DFT results

## Mo (Im3̄m), unsupported Ø 1.27 nm nanowire with [110] axial orientation, made, 36 atoms per unit cell, T = 300 K, transport along the wire axis, projected onto atomic spheres
r²SCAN results
remark: the k-mesh may miscount a channel
relative contribution of under-coordinated atoms to the ballistic conductance: 78.0 %